Task: estimate the r2SCAN+rVV10 result for the reaction SnH4(g) → SnH3* + H* (dissociative adsorption; SnH3 goes to the Ge rest atom and H to the Ge adatom) at an adatom and the nearest rest atom (bare Ge and bare Ge) on unpassivated Ge(111)-2×2 surface with germanium adatoms (1.66 nm² surface cell) (remark: not checked against measurements).
Answer: adsorption energy before reaction, E(adsorbed) − E(separated) -0.31 eV and ΔE_rxn from the separated reactants to the product -1.30 eV

Task: estimate the RPBE//r2SCAN+rVV10 result for the etch step (*O)3SiF + H2O(g) → (*O)2SiF(OH) + *OH (H2O breaking the Si-O back bond) on a-SiO2 (4.1 F/nm²) (site: Si, initial bonds: F 1.56 Å, O 1.61 Å, O 1.62 Å, O 1.64 Å, bond broken: 1.62 Å, cell area: 1.45 nm²) (remark: not checked against measurements; one patch of a glass that a learned potential made; one site of one small amorphous model; the surface is metastable, as it has a lower form).
Answer: E_ads = E(surface + reactant) − E(surface) − E(reactant) 0.25 eV and reaction energy ΔEr (product relative to isolated reactants) -0.86 eV

Task: estimate the HSE06-D3(BJ)//r2SCAN+rVV10 with a ωB97M-V cluster correction result for the etch step (*Si)(*SiH)2Si• + CH2F2(g) → (*Si)(*SiH)2SiF + CH2F(g) (the dangling bond taking F from CH2F2) on Si(110) surface with each topmost Si atom bonded to one H atom (1.25 nm² surface cell) (remark: not checked against measurements).
Answer: E_ads = E(surface + reactant) − E(surface) − E(reactant) -0.13 eV, reaction energy ΔEr (free reactants → free products) -0.60 eV, reaction energy from separated reactants to adsorbed products -0.71 eV and desorption energy E_des of the volatile product 0.11 eV